formula, space group, system, method, work function [eV]
IrPtGe2 (100), Pmn2_1, 3.7 Å film, DFT (PBEsol), 4.8